SiGe (F-43m) with Se on 6.25% of the Si sites (1.5×10²¹ cm⁻³), ordered alloy, periodic array of neutral dopants, at the undoped r2SCAN lattice, site symmetry -43m, no spin-orbit coupling by TASK on r2SCAN geometries (remark: not checked against measurements; its carriers are neither clearly free nor bound) => valence-band shift ΔEv relative to the undoped crystal, aligned at the host cores -0.203 eV, VBM spectral weight 93 %, percentage contribution of selenium to the valence band maximum (VBM) 4.0 %
AlAs (F-43m) with C on 6.25% of the Al sites (1.4×10²¹ cm⁻³), periodic array of neutral dopants, at the undoped r2SCAN lattice, no spin-orbit coupling by r2SCAN (remark: not checked against measurements) => valence-band shift ΔEv relative to the undoped crystal, aligned at the host cores 0.044 eV, VBM spectral weight 95 %, percentage contribution of carbon to the valence band maximum (VBM) 1.1 %, energy of the minority-spin valence band edge relative to the majority-spin edge 0.021 eV, doping-induced conduction band edge shift (aligned at the host cores) -0.029 eV, Bloch character retained by the conduction band edge 92 %
ZnSe (F-43m) with P on 6.25% of the Se sites (1.4×10²¹ cm⁻³), periodic array of neutral dopants, at the undoped r2SCAN lattice, no spin-orbit coupling by r2SCAN (remark: not checked against measurements) => valence-band shift ΔEv relative to the undoped crystal, aligned at the host cores 0.196 eV, VBM spectral weight 90 %, percentage contribution of phosphorus to the valence band maximum (VBM) 12 %, doping-induced conduction band edge shift (aligned at the host cores) 0.155 eV, Bloch character retained by the conduction band edge 99 %, fraction of the conduction band edge state on phosphorus 3.2 %
Br-substituted InGaZnO4 (R3m, 2.78% of the O sublattice, 1.4×10²¹ cm⁻³), Ga and Zn separated into different layers, periodic neutral dopants, 1Ga+3Zn neighbor site, undoped r2SCAN lattice parameters, site sym. m, w/o SOC by r2SCAN (remark: not checked against measurements) => valence-band shift ΔEv relative to the undoped crystal, aligned at the host cores -0.164 eV, VBM spectral weight 83 %, percentage contribution of bromine to the valence band maximum (VBM) 3.4 %, doping-induced conduction band edge shift (aligned at the host cores) -0.016 eV, Bloch character retained by the conduction band edge 97 %, fraction of the conduction band edge state on bromine 0.8 %
BAs (F-43m) with Se on 6.25% of the As sites (2.3×10²¹ cm⁻³), periodic array of neutral dopants, at the undoped r2SCAN lattice, no spin-orbit coupling by LAK on r2SCAN geometries (remark: not checked against measurements) => valence-band shift ΔEv relative to the undoped crystal, aligned at the host cores -0.148 eV, VBM spectral weight 99 %, percentage contribution of selenium to the valence band maximum (VBM) 2.7 %, doping-induced conduction band edge shift (aligned at the host cores) -0.171 eV, Bloch character retained by the conduction band edge 97 %, fraction of the conduction band edge state on selenium 7.6 %
AlN (P63mc) with Te on 6.25% of the N sites (3.0×10²¹ cm⁻³), periodic array of neutral dopants, at the undoped r2SCAN lattice, no spin-orbit coupling by LAK on r2SCAN geometries (remark: not checked against measurements; the structure may be peculiar to so small a cell) => valence-band shift ΔEv relative to the undoped crystal, aligned at the host cores 0.503 eV, VBM spectral weight 56 %, percentage contribution of tellurium to the valence band maximum (VBM) 30 %, energy of the minority-spin valence band edge relative to the majority-spin edge 0.020 eV
InAs (F-43m) at a substitutional Pb doping level of 5.6×10²⁰ cm⁻³ (In-site dopant fraction x = 3.12%), ordered doping with neutral centers, lattice parameters constrained to undoped r2SCAN+rVV10 values, excluding spin-orbit coupling by LAK on r2SCAN geometries (remark: not checked against measurements; its carriers are neither clearly free nor bound) => valence-band shift ΔEv relative to the undoped crystal, aligned at the host cores -0.008 eV, VBM spectral weight 99 %, percentage contribution of lead to the valence band maximum (VBM) 0.8 %, energy of the minority-spin valence band edge relative to the majority-spin edge 0.019 eV
iodine-doped 2H-WS2 (P63/mmc) at a doping level of 7.7×10²⁰ atoms/cm³ (2.08% S-site substitution), layered bulk, neutral dopants in a periodic supercell, undoped r2SCAN+rVV10 lattice parameters, without SOC by LAK on r2SCAN+rVV10 geometries (remark: not checked against measurements; its carriers are neither clearly free nor bound) => valence-band shift ΔEv relative to the undoped crystal, aligned at the host cores -0.020 eV, VBM spectral weight 98 %, percentage contribution of iodine to the valence band maximum (VBM) 0.2 %, energy of the minority-spin valence band edge relative to the majority-spin edge 0.013 eV, doping-induced conduction band edge shift (aligned at the host cores) -0.098 eV, Bloch character retained by the conduction band edge 91 %
In-doped wurtzite CdS (P6₃mc) with 6.25% of the Cd sites replaced by In (1.2×10²¹ cm⁻³), ordered doping with neutral centers, lattice parameters constrained to undoped r2SCAN+rVV10 values, excluding spin-orbit coupling by HSE06 on r2SCAN geometries (remark: not checked against measurements) => valence-band shift ΔEv relative to the undoped crystal, aligned at the host cores -0.051 eV, VBM spectral weight 93 %, percentage contribution of indium to the valence band maximum (VBM) 0.3 %, doping-induced conduction band edge shift (aligned at the host cores) -0.333 eV, Bloch character retained by the conduction band edge 84 %, fraction of the conduction band edge state on indium 15 %
rhenium-doped 2H-MoS2 (P63/mmc) at a doping level of 7.7×10²⁰ atoms/cm³ (4.17% Mo-site substitution), layered bulk, neutral dopants in a periodic supercell, undoped r2SCAN+rVV10 lattice parameters, without SOC by HSE06 on r2SCAN+rVV10 geometries (remark: not checked against measurements) => valence-band shift ΔEv relative to the undoped crystal, aligned at the host cores -0.045 eV, VBM spectral weight 99 %, percentage contribution of rhenium to the valence band maximum (VBM) 2.5 %, doping-induced conduction band edge shift (aligned at the host cores) -0.043 eV, Bloch character retained by the conduction band edge 97 %, fraction of the conduction band edge state on rhenium 6.7 %
AlP (F-43m) at a substitutional Zn doping level of 7.6×10²⁰ cm⁻³ (Al-site dopant fraction x = 3.12%), periodic neutral impurities, r2SCAN lattice of the undoped host, spin-orbit coupling neglected by LAK on r2SCAN geometries (remark: not checked against measurements) => valence-band shift ΔEv relative to the undoped crystal, aligned at the host cores 0.135 eV, VBM spectral weight 88 %, percentage contribution of zinc to the valence band maximum (VBM) 4.6 %, doping-induced conduction band edge shift (aligned at the host cores) 0.068 eV, Bloch character retained by the conduction band edge 99 %, fraction of the conduction band edge state on zinc 1.2 %
heavily doped Ge (Fd-3m) with Zn substituting for 1.56% of the host atoms (6.8×10²⁰ cm⁻³), neutral dopants in a periodic supercell, undoped r2SCAN lattice parameters, without SOC, CBM taken at L by LAK on r2SCAN geometries (remark: not checked against measurements) => valence-band shift ΔEv relative to the undoped crystal, aligned at the host cores 0.220 eV, VBM spectral weight 89 %, percentage contribution of zinc to the valence band maximum (VBM) 4.4 %, doping-induced conduction band edge shift (aligned at the host cores) 0.084 eV, Bloch character retained by the conduction band edge 95 %, fraction of the conduction band edge state on zinc 0.4 %
InSb (F-43m) at a substitutional Mg doping level of 4.5×10²⁰ cm⁻³ (In-site dopant fraction x = 3.12%), ordered doping with neutral centers, lattice parameters constrained to undoped r2SCAN+rVV10 values, excluding spin-orbit coupling by r2SCAN (remark: not checked against measurements) => valence-band shift ΔEv relative to the undoped crystal, aligned at the host cores 0.028 eV, VBM spectral weight 99 %, percentage contribution of magnesium to the valence band maximum (VBM) 0.2 %, doping-induced conduction band edge shift (aligned at the host cores) 0.092 eV, Bloch character retained by the conduction band edge 96 %, fraction of the conduction band edge state on magnesium 0.3 %
MgZnO2 (Pmc21) with Zr on 12.5% of the Mg sites (2.6×10²¹ cm⁻³), ordered alloy, periodic array of neutral dopants, at the undoped r2SCAN lattice, site symmetry m, no spin-orbit coupling by HSE06 on r2SCAN geometries (remark: not checked against measurements; the host is distorted throughout the cell; another form is close in energy, and other methods may prefer it) => valence-band shift ΔEv relative to the undoped crystal, aligned at the host cores -0.188 eV, VBM spectral weight 74 %, percentage contribution of zirconium to the valence band maximum (VBM) 0.3 %
InSb (F-43m) at a substitutional Si doping level of 2.3×10²⁰ cm⁻³ (Sb-site dopant fraction x = 1.56%), ordered doping with neutral centers, lattice parameters constrained to undoped r2SCAN+rVV10 values, excluding spin-orbit coupling by TASK on r2SCAN geometries (remark: not checked against measurements) => valence-band shift ΔEv relative to the undoped crystal, aligned at the host cores 0.026 eV, VBM spectral weight 99 %, percentage contribution of silicon to the valence band maximum (VBM) 0.9 %, doping-induced conduction band edge shift (aligned at the host cores) 0.028 eV, Bloch character retained by the conduction band edge 100 %, fraction of the conduction band edge state on silicon 0.7 %
heavily Re-doped In2O3 (Ia-3) with 3.12% substitution on the In sublattice (9.5×10²⁰ cm⁻³), ordered neutral dopants, site CN = 6 (O neighbors), undoped-host lattice (r2SCAN), site sym. -3, w/o SOC by r2SCAN (remark: not checked against measurements) => valence-band shift ΔEv relative to the undoped crystal, aligned at the host cores -0.051 eV, VBM spectral weight 87 %, percentage contribution of rhenium to the valence band maximum (VBM) 0.2 %, energy of the minority-spin valence band edge relative to the majority-spin edge 0.017 eV, doping-induced conduction band edge shift (aligned at the host cores) 0.034 eV, Bloch character retained by the conduction band edge 89 %
Zn2SnO4 (P4122), with 6.25% of Zn replaced by Mo (1.5 × 10^21 cm^-3), charge-neutral periodic doping, site bonded to 6 oxygen atoms, cell fixed to the undoped r2SCAN lattice, no spin-orbit interaction by HSE06 on r2SCAN geometries (remark: not checked against measurements) => valence-band shift ΔEv relative to the undoped crystal, aligned at the host cores -0.095 eV, VBM spectral weight 83 %, percentage contribution of molybdenum to the valence band maximum (VBM) 0.4 %, doping-induced conduction band edge shift (aligned at the host cores) -0.156 eV, Bloch character retained by the conduction band edge 98 %, fraction of the conduction band edge state on molybdenum 1.3 %
Si3Ge (P-4m2) containing 1.5×10²¹ Tl atoms/cm³ in place of 4.17% of the Si atoms, long-range-ordered alloy, q = 0 dopant with periodic images, nearest neighbors 2 Si and 2 Ge, r2SCAN lattice of the undoped host, site point group mm2, no SOC by HSE06 on r2SCAN geometries (remark: not checked against measurements; another form is close in energy, and other methods may prefer it) => valence-band shift ΔEv relative to the undoped crystal, aligned at the host cores 0.353 eV, VBM spectral weight 80 %, percentage contribution of thallium to the valence band maximum (VBM) 10 %, doping-induced conduction band edge shift (aligned at the host cores) 0.078 eV, Bloch character retained by the conduction band edge 95 %, fraction of the conduction band edge state on thallium 2.0 %
2H-MoS2 (P63/mmc) with Br on 1.56% of the S sites (5.8×10²⁰ cm⁻³), bulk layered crystal, periodic array of neutral dopants, at the undoped r2SCAN+rVV10 lattice, site symmetry m, no spin-orbit coupling by r2SCAN on r2SCAN+rVV10 geometries (remark: not checked against measurements; another form is close in energy, and other methods may prefer it) => valence-band shift ΔEv relative to the undoped crystal, aligned at the host cores -0.011 eV, VBM spectral weight 99 %, percentage contribution of bromine to the valence band maximum (VBM) 0.2 %, energy of the minority-spin valence band edge relative to the majority-spin edge 0.018 eV, doping-induced conduction band edge shift (aligned at the host cores) -0.024 eV, Bloch character retained by the conduction band edge 76 %
HfS2:Nb (space group P-3m1) with Nb substituting 11.1% of Hf, [Nb_Hf] = 1.7×10²¹ cm⁻³, layered bulk, neutral dopants in a periodic supercell, undoped r2SCAN+rVV10 lattice parameters, without SOC by r2SCAN on r2SCAN+rVV10 geometries (remark: not checked against measurements; its carriers are neither clearly free nor bound) => valence-band shift ΔEv relative to the undoped crystal, aligned at the host cores -0.019 eV, VBM spectral weight 100 %, percentage contribution of niobium to the valence band maximum (VBM) 0.1 %, energy of the minority-spin valence band edge relative to the majority-spin edge 0.004 eV
heavily Ti-doped 4H-SiC (P6_3mc) with 6.25% substitution on the Si sublattice (3.0×10²¹ cm⁻³), neutral dopants periodically arranged on quasi-cubic sites (4 C neighbors, symmetry 3m), undoped lattice constants from r2SCAN, SOC omitted by r2SCAN (remark: not checked against measurements; another form is close in energy, and other methods may prefer it) => valence-band shift ΔEv relative to the undoped crystal, aligned at the host cores -0.137 eV, VBM spectral weight 86 %, percentage contribution of titanium to the valence band maximum (VBM) 1.0 %, doping-induced conduction band edge shift (aligned at the host cores) -0.057 eV, Bloch character retained by the conduction band edge 77 %, fraction of the conduction band edge state on titanium 31 %
R3m-structured InGaZnO4 with 4.9×10²⁰ Ge atoms per cubic centimeter in place of 4% of its Ga atoms, crystal with separate Ga and Zn layers, neutral dopants in a periodic supercell, undoped r2SCAN lattice parameters, without SOC by r2SCAN (remark: not checked against measurements) => valence-band shift ΔEv relative to the undoped crystal, aligned at the host cores -0.017 eV, VBM spectral weight 97 %, percentage contribution of germanium to the valence band maximum (VBM) 0.0 %, doping-induced conduction band edge shift (aligned at the host cores) -0.059 eV, Bloch character retained by the conduction band edge 99 %, fraction of the conduction band edge state on germanium 1.4 %
bulk GaN (P63mc) in which boron occupies 2.78% of the gallium positions (impurity density 1.2×10²¹ cm⁻³), periodic neutral impurities, r2SCAN lattice of the undoped host, spin-orbit coupling neglected by TASK on r2SCAN geometries (remark: not checked against measurements) => valence-band shift ΔEv relative to the undoped crystal, aligned at the host cores 0.021 eV, VBM spectral weight 96 %, percentage contribution of boron to the valence band maximum (VBM) 0.1 %, doping-induced conduction band edge shift (aligned at the host cores) -0.044 eV, Bloch character retained by the conduction band edge 98 %, fraction of the conduction band edge state on boron 0.9 %
α-Ga2O3 (R-3c) with Nb on 1.56% of the Ga sites (6.5×10²⁰ cm⁻³), periodic array of neutral dopants, at the undoped r2SCAN lattice, no spin-orbit coupling by r2SCAN (remark: not checked against measurements; dopant states pin the Fermi level, so the carrier count is an estimate) => valence-band shift ΔEv relative to the undoped crystal, aligned at the host cores -0.019 eV, VBM spectral weight 98 %, percentage contribution of niobium to the valence band maximum (VBM) 0.1 %, energy of the minority-spin valence band edge relative to the majority-spin edge 0.003 eV, doping-induced conduction band edge shift (aligned at the host cores) 0.049 eV, Bloch character retained by the conduction band edge 98 %